Calculated properties

DFT-LDA predicts that WTiS₂Te₂ in P6̄m2, no. 187 (under uniaxial strain of +2% in the [112̄0] direction, other dimensions fixed) has a computed band gap of 0.00 eV.